{"formula": "TaB2", "sg": "P6/mmm, hexagonal", "case": "C bound to the B vacancy", "xc": "RPBE on rescaled r²SCAN geometries", "remark": "not checked against measurements; the real crystal is probably full of vacancies, unlike this ideal one", "log10 of the vacancies per host atom needed to trap half of the C (100 °C)": -29.2, "log10 of the vacancies per host atom needed to trap half of the C (400 °C)": -16.3, "log10 of the vacancies per host atom needed to trap half of the C (800 °C)": -10.3}